Simulation summary

When the (010) surface of Pb5S3Se2 (Immm) (9.2 Å film) is calculated with TPSS, the electron affinity is 3.47 eV. We ran hybrid DFT (HSE06) on the orthorhombic In₂AlSb₂As (100) surface (Imm2) (4.4 Å slab) and found that its electron affinity is 3.45 eV. We ran revPBE on the monoclinic Al₂GeSiO₇ (010) surface (Cm) (11.8 Å slab) and found that its electron affinity is 3.90 eV. We ran rSCAN on the (10-10) surface of wurtzite AlP (P63mc) (13.5 Å film) and found that its electron affinity is 3.92 eV. Experiment gives SiO2 (amorphous) an electron affinity of 0.9 eV (298 K). When the α-quartz SiO₂ (0001) surface (P3₂21) (7.4 Å slab) is calculated with HSE06@PBE, the electron affinity is 4.53 eV. We ran HSE06@PBE on a sheet of WMoO6 (Pmn21) (1 layer) (remark: doubtful) and found that its electron affinity is 6.56 eV. We ran PBE+D3 on the cubic RbBH₄ (001) surface (F4̄3m) (17.4 Å slab) and found that its electron affinity is 0.90 eV. We ran optB88-vdW on an ultrathin sheet of monoclinic WMoSe₄ (C2/m) (2 monolayers) and found that its electron affinity is 4.00 eV.